First-principles data

formula; case; method; calculated VBM–CBM gap [eV]; expt.
zinc oxide; -; PBEsol; 0.62; band gap = 3.3 eV (adamantine, 300 K)
alpha-mercurous molybdate; atomically thin sheet, 2 ML; r2SCAN; 2.32; -